DFT results

Compound	Space group	System	Theory	Remark	Result	measured
h-BN	P63/mmc	+2.4% uniaxial strain along [1-100]	r²SCAN+rVV10	doubtful: two programs disagree under rev-vdW-DF2	lattice constant c 6.455 Å	unstrained BN (hexagonal, P63/mmc): a = 2.5, c = 6.66 Å (298 K)
A7 Sb	-	(10-10) in-plane biaxial strain of +1.5%	WC	-	density of states within about 0.2 eV of the Fermi energy 0.082 states/eV per atom	-
ordered In0.5Ga0.5As0.5Sb0.5	P4mm, tetragonal	(001) in-plane biaxial strain of +1.5%	LDA (VWN)	-	density of states within about 0.2 eV of the Fermi energy 0.382 states/eV per atom; ⟨v_F⟩ 7.864 10⁵ m/s	-
BaLuO6Cl	P312	-	MACE-MPA-0 (machine-learned potential)	without LO-TO splitting	highest optical phonon frequency at Γ 511 cm⁻¹	-
ordered Mg0.4Cd0.4Zn0.2S	I-4m2, tetragonal	-	r2SCAN	-	harmonic average of the effective mass of holes over crystal directions 0.588 m_0	-
Ca2MgNBi	P4/mmm, tetragonal	-	optPBE-vdW	-	single-crystal elastic constant C44 60.50 GPa; polycrystalline Poisson's ratio ν (Hill average) 0.184; polycrystalline longitudinal sound velocity 4.966 km/s; polycrystalline transverse sound velocity 3.090 km/s; Debye temperature from elastic constants 364.0 K	-
GaHgBr4	P-1, triclinic	1.5 GPa	PET-MAD-S 1.6+D3(BJ) (machine-learned potential)	without LO-TO splitting	highest optical phonon frequency at Γ 295 cm⁻¹	-
CuRhZr4	Cmmm, orthorhombic	-	r2SCAN	-	unit-cell parameter a 4.643 Å; b 10.76 Å; lattice constant c 4.632 Å; crystallographic density D_x 7.622 g/cm3; mean nearest-neighbor separation 2.846 Å	-
SnS	P63mc, hexagonal	-	rVV10	-	lowest ω_opt(Γ) (< 0 if imaginary) 23.89 cm⁻¹	-
TaGe	I41md, tetragonal	-	r2SCAN	-	density of states within about 0.2 eV of the Fermi energy 0.836 states/eV per atom; ⟨v_F⟩ 2.296 10⁵ m/s	-
AlGa2PAs2	P3m1, trigonal	-	PBEsol	-	lowest ω_opt(Γ) (< 0 if imaginary) 55.81 cm⁻¹	-
ZnPbSSe	P3m1, trigonal	-	PET-OMat-S (machine-learned potential)	-	G_VRH 20.07 GPa; Young's modulus (Voigt–Reuss–Hill average) 52.34 GPa; single-crystal elastic constant C11 75.82 GPa; single-crystal elastic constant C12 28.46 GPa; single-crystal elastic constant C13 31.21 GPa; single-crystal elastic constant C33 67.78 GPa	-
CsRbBi2S4	C2	-	rev-vdW-DF2	-	atomic volume 34.6 Å³ per atom	-
ZrMoHfCN2	Cmcm, orthorhombic	8 GPa	r2SCAN	-	density of states within about 0.4 eV of the Fermi energy 0.517 states/eV per atom	-
Ni3PtAl4	Pmmm	-	RPA@r²SCAN	-	enthalpy of formation -0.69 eV/atom	-
RhLuH6	R-3m, rhombohedral	-	mTASK	-	conduction-band effective mass 0.52 m_0	-
ordered AuIn0.5Al0.5SSe	C2, monoclinic	-	r2SCAN	-	unit-cell parameter a 8.162 Å; crystallographic density D_x 6.308 g/cm3; mean nearest-neighbor separation 2.365 Å; β angle of the conventional unit cell 132.9 °	-
rhombohedral Bi2Te3	-	[1-100] axis strained uniaxially by -1.2%	HSE06+D3	-	calculated band gap 0.90 eV	unstrained Bi2Te3 (tetradymite-type, R-3m): band gap = 0.13 eV (300 K)
ordered HgSe0.25Te0.75	I-42m, tetragonal	keeping the Cd4SeTe3 lattice	r2SCAN	-	calculated band gap 0.00 eV	-
RuWTi4	P4/mmm, tetragonal	-	MACE-MPA-0 (machine-learned potential)	-	single-crystal elastic constant C44 38.09 GPa; polycrystalline Poisson's ratio ν (Hill average) 0.357; polycrystalline longitudinal sound velocity 5.001 km/s; polycrystalline transverse sound velocity 2.355 km/s; Debye temperature from elastic constants 314.2 K	-
Hf3Se4Te2	C2/m, monoclinic	(100)-plane biaxial strain: -4.5%, cell clamped out of plane	HISS	-	calculated band gap 0.00 eV	-
Ca4PCl5	C2/m, monoclinic	[100] axis strained uniaxially by -1%	MACE-MPA-0 (machine-learned potential)	-	atomic volume 28.6 Å³ per atom	-
GaMg3N3	P4/mmm, tetragonal	-	HISS	-	atomic volume 11.9 Å³ per atom	-
PbCaO3	C2/m, monoclinic	-	MACE-MPA-0+D3(BJ) (machine-learned potential)	-	bulk modulus B 97 GPa	-